Calculated properties

Compound & Symmetry & System & Functional & Remark & Result \\
\hline
monoclinic hafnium oxide & P2$_1$/c, #14 & barium–tungsten defect pair (Ba$_\text{Hf}$–W$_\text{Hf}$), charge -2, spin 1, about C1 symmetry, nucleus: Hf with 7 O at 2.05 to 2.25 Å, 3.46 Å from the atom with the most spin & r2SCAN on HSE06 geometries & hardly checked against measurements for such a metal; the isotropic part lacks core polarization & isotropic component of the ¹⁷⁷Hf hyperfine tensor 4.84 MHz; ¹⁷⁷Hf anisotropic hyperfine parameter b (A∥ = a + 2b) 0.19 MHz \\
silicon-germanium bond oxidation by an aqueous etchant of H$_2$O$_2$ plus HF in the SiH(GeH$_3$)$_2$-GeH$_3$ cluster used to model SiGe & - & alternative pathway (not the lowest found), one-step oxidation, +3 explicit H2O, 1 M etchant preassociated & ωB97M-V/SMD//B3LYP-D4 & this method missed its lab check; ωB97M-V's barriers for Ge and SiGe are far above those from measured etch rates & largest free energy barrier at 25 °C measured from the reactants or any preceding minimum 142.0 kJ mol⁻¹ \\